First-principles data

formula, symmetry, system, theory, remark, result
rhombohedral thallium terbium sulfide TlTbS2, #166, -, HSE06, 4f levels left out, theoretical energy band gap 2.12 eV
cubic zirconium niobium carbide ZrNbC2, #227, -, r2SCAN, -, D_calc 7.16 g/cc; ΔE vs. competing phases -4 meV/atom; E_coh 7.68 eV atom⁻¹; D(EF) 0.30 per eV per atom
MnFeOsIr2, I4mm, -, r2SCAN, -, largest site-resolved magnetic moment 3.52 μB; saturation magnetic polarisation Js 0.00 T; modulus of the electron spin polarization P(EF) 0.00 %; energy change from FM to the most stable non-FM ordering -220 meV per magnetic atom
orthorhombic lithium gallium ditelluride (LiGaTe2), #33, -, r2SCAN+rVV10, -, net magnetization 0.00 Bohr magnetons per atom
tetragonal Co2Ru2GaAl3 intermetallic, #129, -, r2SCAN, -, bulk modulus K 210 GPa
SrAlSbO, P63mc, -, "r2SCAN+rVV10, at 300 K", -, conduction-band density of states effective mass 1.01 m_0; hole density-of-states effective mass 1.42 m_0
orthorhombic calcium lanthanum palladium antimonide CaLaPd2Sb, #44, -, r2SCAN, -, net magnetization 0.00 Bohr magnetons per atom
trigonal zinc aluminum oxide Zn13AlO14, #143, -, r2SCAN, -, heat of formation -1.73 eV atom⁻¹
tetragonal CuAl3P2Se2, #115, -, r2SCAN, -, heat of formation -0.74 eV atom⁻¹
monoclinic lithium nickel gallium oxide LiNi8Ga3O16, #6, (001) facet, r2SCAN, -, OH adsorption energy using the regularized-restored SCAN (r²SCAN) functional 1.02 eV; OOH adsorption energy using the regularized-restored SCAN (r²SCAN) functional 3.95 eV; ΔEad(OH) − ΔEad(OOH) from DFT with r²SCAN -2.93 eV
NaMg5Nb5O17(SO4), P1, -, r2SCANh, -, theoretical Eg^dir 5.11 eV; D_calc 3.84 g/cc; ΔE vs. competing phases 86 meV/atom
tetragonal hafnium titanium nitride Hf2TiN3, #139, -, r2SCAN, -, shear modulus μ 170 GPa; elastic modulus (E) 422 GPa
LiTa2B6, P6/mmm, (11-21) surface, r2SCAN, -, γ_surf 2.77 J/m^2
hexagonal Ba3Pd2 intermetallic, #194, -, PBEsol, -, bulk modulus K 29 GPa
monoclinic rubidium copper protactinium sulfide RbCu2PaS4, #12, -, HSE06, -, theoretical energy band gap 1.89 eV
AgIn5Te4Se4, P-42m, -, r2SCAN+rVV10, -, average volume per atom 31.6 Å^3/atom